short-circuited Mo(110)/Hf₀.₅Zr₀.₅O₂(001)/Mo(110) capacitor with a polar Pca2_1 film, 8 cation planes thick, ordered alloy, bcc Mo strained to fit the film, abrupt single-domain model, polarization counted from cubic fluorite, with 1/2 N added for each outermost cation at its top interface, at the top electrode / LDA on r²SCAN+rVV10 geometries (remark: the same calculation in r2SCAN+rVV10 missed its lab check; includes any change in the interface's bonding) / switching-induced shift of the electron injection barrier (P away from minus toward the electrode): -0.27 eV
a shorted capacitor of wurtzite AlN (0001) between HfN(110) electrodes, 8 cation planes thick, rock-salt HfN strained to fit the film, abrupt single-domain model / r²SCAN+rVV10 (remark: this method missed its lab check; includes any change in the interface's bonding) / switching-induced shift of the electron injection barrier (P away from minus toward the electrode): 1.13 eV / screening length λ_eff: 0.039 Å
ferroelectric Pca2_1 HfO₂(001) film sandwiched between N-terminated VN(111) electrodes under short-circuit conditions, thickness: 8 cation planes, electrodes: VN (B1) strained to the film, model: abrupt single-domain, P reference: cubic fluorite / spin-polarized r²SCAN+rVV10 on geometries relaxed without spin (remark: the same calculation in r2SCAN+rVV10 missed its lab check; an electrode reconstructed; includes any change in the interface's bonding) / switching-induced shift of the electron injection barrier (P away from minus toward the electrode): -2.06 eV
ferroelectric Pca2_1 Hf₀.₅Zr₀.₅O₂(001) film sandwiched between Ti-terminated TiN(111) electrodes under short-circuit conditions, 8 cation planes thick, ordered alloy, rock-salt TiN strained to fit the film, abrupt single-domain model, polarization counted from cubic fluorite, with 1 O added for each outermost cation at its top interface, at the bottom electrode / r²SCAN+rVV10 (remark: this method missed its lab check; a band edge is near the Fermi level in r2SCAN+rVV10, so carriers may spill into the film; electrons in the film probably pin an interface's barrier; includes any change in the interface's bonding) / switching-induced shift of the electron injection barrier (P away from minus toward the electrode): 0.48 eV